Task: estimate the DFT-r2SCAN result for Sc<sub>6</sub>Fe<sub>16</sub>Ga<sub>7</sub>Sb (I4/mmm).
Answer: enthalpy of formation -0.22 eV per atom

Q: What does DFT-r2SCAN give for Ti<sub>2</sub>NbCN<sub>2</sub> (P6<sub>3</sub>mc)?
A: The shear modulus μ is 195 GPa and the Young's modulus of elasticity is 480 GPa.

Task: estimate the vdW-DF-cx result for ZrSe<sub>2</sub>S (P2<sub>1</sub>/m).
Answer: volumetric mass density 5.30 g/cm^3 and energy above the convex hull of competing phases -14 meV per atom

Task: estimate the DFT-r2SCAN result for Mg2In4Se3S5 (Cm).
Answer: ion-clamped dielectric constant (r²SCAN) 6.79

Q: What does DFT-r2SCAN give for NbVTe<sub>2</sub>Cl<sub>6</sub>O<sub>2</sub>F<sub>8</sub> (Pm)?
A: The compression modulus is 18 GPa.

Q: What does Meep, on r²SCAN+rVV10 give for Li<sub>4</sub>Ag<sub>2</sub>BiSb (P-4m2)?
A: The wire grid polarizer contrast ratio at 365 nm is 48.9 dB and the wire-grid transmittance T at λ = 365 nm is 59 %.

Task: estimate the Meep, on r²SCAN+U with the gap of HSE06 result for orthorhombic MoO<sub>3</sub>.
Answer: wire grid polarizer contrast ratio at 248 nm 26.5 dB and wire-grid transmittance T at λ = 248 nm 35 %

Task: estimate the DFT-r2SCAN result for YZr<sub>2</sub>TaO<sub>8</sub> (P2/c).
Answer: magnetic moment 0.00 μB per atom